| compound | system | theory | remark | result |
|---|---|---|---|---|
| SiO2 on Si(110) | Si dangling bond (backed by three Si, a centre of the Pb family) near the interface, 1.0 Å into the Si from interface 1 | HSE06 | one site in one model | total spin magnetisation in charge state +1 0.00 μ_B; nearest-neighbor distance of the Si atom, to Si, charge state +1 2.316 angstrom; intrinsic atomic orbital (IAO) partial charge of Si in charge state +1 0.13 e |
| V_N near the interface of SiO2 and Si3N4, with SiO2 on top | layer: amorphous Si3N4, distance from interface 2: 5.0 Å, bonded atoms: 3 Si | HSE06 | one site in one model | total spin magnetisation in charge state 0 1 μ_B; shortest Si–Si internuclear distance across the vacancy with defect charge q = 0 2.45 angstrom; largest atomic Hirshfeld spin population, on Si, charge state 0 0.44 μ_B |